Simulation summary

At the DFT-r2SCAN level, the undissociated basal screw dislocation in indium(III) nitride (P6_3mc) (Burgers vector 1/3⟨11-20⟩, line along ⟨11-20⟩, core structure: glide set, reconstructed with a double period, dipole array with cores 17 Å apart) (remark: this method missed its lab check; a filled level lies in the conduction band, which a lone core would probably empty) shows an E_core − E_core(lowest structure in r2SCAN) of 0.161 eV/Å.
At the DFT-r2SCAN level, the undissociated basal screw dislocation in gallium(III) nitride (P6_3mc) (Burgers vector 1/3⟨11-20⟩, line along ⟨11-20⟩, core structure: glide set, reconstructed with a double period, dipole array with cores 16 Å apart) (remark: this method missed its lab check) shows an E_core − E_core(lowest structure in r2SCAN) of 0.229 eV/Å.
At the dielectric-dependent r2SCAN hybrid on r2SCAN geometries level, the 90° Shockley partial in Si (Fd-3m) (Burgers vector 1/6⟨112⟩, line along ⟨110⟩, glide plane (111), core structure: glide set, with the single-period reconstruction, dipole array with cores 19 Å apart) (remark: the same calculation in r2SCAN missed its lab check) shows an E_core − E_core(lowest structure in r2SCAN) of 0.059 eV/Å.
According to DFT-r2SCAN, the Frank partial of vacancy type in BP (F-43m) (Burgers vector 1/3⟨111⟩, line along ⟨110⟩, fault plane (111), core structure: 5/7 ring, with every atom fourfold, dipole array with cores 13 Å apart) (remark: this method missed its lab check; the cell has little or no gap, so it may not be converged; the structures' cores lie at unlike spacings) has an E_core − E_core(lowest structure in r2SCAN), B/P core average of 0.360 eV/Å.
According to dielectric-dependent r2SCAN hybrid on r2SCAN geometries, 90° Shockley partials in zinc telluride (F-43m) (Burgers vector 1/6⟨112⟩, line along ⟨110⟩, glide plane (111), core structure: glide set, unreconstructed, dipole array with cores 20 Å apart) (remark: the same calculation in r2SCAN missed its lab check; the structures' cores lie at unlike spacings) has an E_core − E_core(lowest structure in r2SCAN), Te/Zn core average of 0.000 eV/Å.
At the HSE06 on r2SCAN geometries level, 90° Shockley partials in gallium antimonide (F-43m) (Burgers vector 1/6⟨112⟩, line along ⟨110⟩, glide plane (111), core structure: glide set, with the single-period reconstruction, dipole array with cores 21 Å apart) (remark: the same calculation in r2SCAN missed its lab check; the cell has little or no gap, so it may not be converged; an electronic state is unsure) shows an E_core − E_core(lowest structure in r2SCAN), Ga/Sb core average of 0.043 eV/Å.
According to HSE06 on r2SCAN geometries, 90° Shockley partials in indium(III) phosphide (F-43m) (Burgers vector 1/6⟨112⟩, line along ⟨110⟩, glide plane (111), core structure: glide set, with the single-period reconstruction, dipole array with cores 20 Å apart) (remark: the same calculation in r2SCAN missed its lab check) has an E_core − E_core(lowest structure in r2SCAN), In/P core average of 0.033 eV/Å.